Calculated properties

hydroxylated α-cristobalite SiO2(101) (single silanols, 4.9 OH/nm²), band of the O-H stretch of hydrogen-bonded OH bonded to Si (one mode per cell) at the reacting site before the step O-HfCl3* + MeOH → O-HfCl2(OMe)* + HCl (earlier: HfCl4 binds at O-H and loses Cl as HCl), cell covering 1.6 square nanometres by DFT-PBEsol -> average length of the bonds undergoing the stretching vibration 0.985 Å
H/Si(110) (H-capped everywhere but the reacting site), band of the Sn-H stretch of SnH3 bonded to Si (one mode per cell) at the reacting site after the step SnH4(g) → SnH3* + H* (at two bonded surface atoms (bare Si and bare Si)), cell covering 1.3 square nanometres by r2SCAN+rVV10 (remark: the product may have lower forms) -> average length of the bonds undergoing the stretching vibration 1.707 Å, Cartesian force constant of the bonded pair projected onto the bond axis 12.9 eV/Å²
NH2/NH-terminated β-Si3N4(0001) (6.0 NH2 nm⁻², 6.0 NH nm⁻²), band of the N-H stretch of hydrogen-bonded NH2 bonded to Si (the higher in wavenumber of 2 such; one mode per cell) at the reacting site after the step N-Hf(NH2)(NMe2)2* + NH3 → N-Hf(NH2)2(NMe2)* + HNMe2 (earlier: Hf(NMe2)4 binds at N-H and loses NMe2 as HNMe2, then NH3 replaces the grafted group's NMe2 with NH2, releasing HNMe2), cell covering 1.5 square nanometres by rev-vdW-DF2 (remark: the product may have lower forms) -> average length of the bonds undergoing the stretching vibration 1.021 Å
a-InGaZnO4 (6.9 OH/nm²), band of the Ga-O stretch of OH bonded to two Ga (the higher in wavenumber of 2 such; one mode per cell) at the reacting site after the step O-GaMe2* + H2O → O-GaMe(OH)* + CH4 (earlier: GaMe3 binds at O-H and loses Me as CH4), cell covering 1.2 square nanometres by rev-vdW-DF2 (remark: one small patch, and a learned potential made the glass; the product may have lower forms) -> average length of the bonds undergoing the stretching vibration 1.929 Å